Simulation summary

With revPBE, we obtain for the (100) surface of HfTiN (space group Cmmm) (13.9 Å film) a near-Fermi-level density of states (DOS, window half-width ≈ 0.2 eV) of 0.606 states/eV per atom. Calculations on a slab cut parallel to the (010) plane of TaWSi4 (tantalum tungsten silicide) (thickness ≈ 8 Å, indexed as {001} in the underlying tetragonal cell, As substituted for the outermost Si) with DFT-PBEsol (remark: doubtful) yield a near-Fermi-level density of states (DOS, window half-width ≈ 0.2 eV) of 0.443 states/eV per atom. Calculations on the (010) surface of TaNbAl6 intermetallic (space group #12) (film 3.9 angstroms in thickness) with optB88-vdW yield a near-Fermi-level density of states (DOS, window half-width ≈ 0.2 eV) of 0.917 states/eV per atom. With DFT-PBE, we obtain for Mo2AsP (space group #26) a near-Fermi-level density of states (DOS, window half-width ≈ 0.2 eV) of 0.593 states/eV per atom. Calculations on the (001) surface of B19 TiPt (space group Pmma) (9.6 Å film) with DFT-PBE yield a near-Fermi-level density of states (DOS, window half-width ≈ 0.2 eV) of 1.095 states/eV per atom. With DFT-r2SCAN, we obtain for the (10-10) surface of Au5CuSn6 intermetallic (space group #164) (film 3.7 angstroms in thickness) a near-Fermi-level density of states (DOS, window half-width ≈ 0.2 eV) of 0.566 states/eV per atom. Calculations on the (100) surface of Ru3Rh4 intermetallic (space group #12) (film 13.4 angstroms in thickness) with DFT-PBE yield a near-Fermi-level density of states (DOS, window half-width ≈ 0.2 eV) of 1.342 states/eV per atom. With DFT-PBEsol, we obtain for a slab cut parallel to the (110) plane of ScAg intermetallic (thickness ~10 Å, Mg replacing the outermost Sc atoms) a near-Fermi-level density of states (DOS, window half-width ≈ 0.2 eV) of 0.609 states/eV per atom. With DFT-PBE, we obtain for the (0001) surface of RhPd2 intermetallic (space group #164) (film 20.2 angstroms in thickness) a near-Fermi-level density of states (DOS, window half-width ≈ 0.2 eV) of 2.073 states/eV per atom. Calculations on HfZrCu intermetallic (space group #107) with r²SCAN+SOC yield a near-Fermi-level density of states (DOS, window half-width ≈ 0.2 eV) of 0.481 states/eV per atom and an avg. Fermi velocity vF of 4.074 10⁵ m/s. Calculations on a slab cut parallel to the (111) plane of gold (Au) (thickness ~9 Å, In replacing the outermost Au atoms) with revPBE (remark: doubtful) yield a near-Fermi-level density of states (DOS, window half-width ≈ 0.2 eV) of 0.382 states/eV per atom. Calculations on a (010) film of TiAl2 (about 12 Å thick, with Ir for the outermost Al) with r²SCAN+rVV10 yield a near-Fermi-level density of states (DOS, window half-width ≈ 0.2 eV) of 0.697 states/eV per atom. Calculations on the (010) surface of WVO4 (tungsten vanadium oxide) (space group #65) (film 10.3 angstroms in thickness) with WC yield a near-Fermi-level density of states (DOS, window half-width ≈ 0.2 eV) of 0.519 states/eV per atom, a spin polarization near the Fermi level of 44.86 % and a maximum local spin moment of 1.802 Bohr magnetons. With WC, we obtain for the (001) surface of IrO2 (space group P42/mnm) (7.9 Å film) a near-Fermi-level density of states (DOS, window half-width ≈ 0.2 eV) of 0.838 states/eV per atom. Calculations on the (100) surface of SrPd2As2 (strontium palladium arsenide) (space group #139) (film 6.5 angstroms in thickness) with DFT (LDA) yield a near-Fermi-level density of states (DOS, window half-width ≈ 0.2 eV) of 0.474 states/eV per atom. With vdW-DF-cx, we obtain for the (001) surface of PdNi5 (space group P2/m) (18.3 Å film) a near-Fermi-level density of states (DOS, window half-width ≈ 0.2 eV) of 1.722 states/eV per atom, a spin polarization near the Fermi level of -80.10 % and a maximum local spin moment of 0.741 Bohr magnetons.